Computed values

## Cu4In3AlO8 (P2/m)
MACE-MPA-0 (machine-learned potential) results
formation energy: -1.46 eV per atom